First-principles data

We ran DFT (LDA) on Sr₃PBr₃ in Pm3̄m and found that its bulk elastic modulus is 42 GPa.
We ran DFT-PBEsol on Y6AlSn in P4/mmm and found that its bulk elastic modulus is 55 GPa.
We ran DFT-PBEsol on Ga5P2Sb3 in Imm2 and found that its bulk elastic modulus is 62 GPa.
When Ir₂SbAsSe₂ in P2₁ is calculated with MACE-MPA-0 (machine-learned potential), the bulk elastic modulus is 152 GPa.
We ran DFT-PBEsol on In₃ScTe₆ in R3 and found that its bulk elastic modulus is 49 GPa.
When PtPd in P-6m2 is calculated with DFT-PBEsol, the bulk elastic modulus is 246 GPa.
When Ta₂PbO₆ in C2/m is calculated with SevenNet-l3i5 (machine-learned potential), the bulk elastic modulus is 93 GPa.
When ZnHfMg in P4/nmm is calculated with HISS, the bulk elastic modulus is 70 GPa.
When NbScSe₄ in P2/c is calculated with DFT-PBEsol, the bulk elastic modulus is 56 GPa.
When ordered K₂Te₀.₅Se₀.₅ in P4/mmm is calculated with HISS+SOC, the bulk elastic modulus is 16 GPa.
When LiNaSe in F4̄3m is calculated with DFT-PBEsol, the bulk elastic modulus is 30 GPa.
We ran PET-OMAD-S (machine-learned potential) on GaB₄P₄Sb in Imm2 and found that its bulk elastic modulus is 129 GPa.
When Al₂CaO₄ in Fd3̄m is calculated with DFT-PBEsol, the bulk elastic modulus is 170 GPa.
We ran DFT-PBEsol on GaIn₅Sb₆ in P31m and found that its bulk elastic modulus is 44 GPa.
We ran PET-OMat-S (machine-learned potential) on ordered LuZnAl₂Si₀.₅Ge₀.₅ in Amm2 and found that its bulk elastic modulus is 78 GPa.
When CrRu5 in Cmmm is calculated with DFT-PBEsol, the bulk elastic modulus is 329 GPa.
When In₂ScBa in P4/mmm is calculated with DFT-HSE06, the bulk elastic modulus is 41 GPa.
We ran DFT-PBEsol on W₂AgLaO₈ in I4̄ and found that its bulk elastic modulus is 81 GPa.
When CaMgTe₂ in P4/mmm is calculated with BLYP, the bulk elastic modulus is 42 GPa.
We ran DFT-PBEsol on ordered Cs₀.₂Na₀.₈H in C2/m and found that its bulk elastic modulus is 15 GPa.
When MoTa₃Hf₂C₆ in P3̄m1 is calculated with SevenNet-l3i5 (machine-learned potential), the bulk elastic modulus is 313 GPa.
We ran DFT-PBEsol on ZnAuZr₂ in I4/mmm and found that its bulk elastic modulus is 125 GPa.
When Sn₄AuCo in P4/mmm is calculated with PET-OMat-S (machine-learned potential), the bulk elastic modulus is 68 GPa.
When Pt₃W in P4/mmm is calculated with DFT-r2SCAN, the bulk elastic modulus is 283 GPa.